{"formula": "MgPd2P", "sg": "Pnma", "xc": "r2SCAN", "optical absorption per unit volume of a small spherical particle in water between 400 and 700 nm [μm²/μm³]": 18, "optical absorption per unit volume of a small spherical particle in water between 700 and 1350 nm [μm²/μm³]": 6.8}
{"formula": "ScZr5Ru6", "sg": "Cmmm", "xc": "r2SCAN", "optical absorption per unit volume of a small spherical particle in water between 400 and 700 nm [μm²/μm³]": 10, "optical absorption per unit volume of a small spherical particle in water between 700 and 1350 nm [μm²/μm³]": 4.5}
{"formula": "Sr2AuIn", "sg": "P4/mmm", "xc": "r2SCAN", "optical absorption per unit volume of a small spherical particle in water between 400 and 700 nm [μm²/μm³]": 37, "optical absorption per unit volume of a small spherical particle in water between 700 and 1350 nm [μm²/μm³]": 5.9}
{"formula": "hexagonal RhTa3S6", "sg": "P6_322, hexagonal", "xc": "r2SCAN", "optical absorption per unit volume of a small spherical particle in water between 400 and 700 nm [μm²/μm³]": 11, "optical absorption per unit volume of a small spherical particle in water between 700 and 1350 nm [μm²/μm³]": 7.2}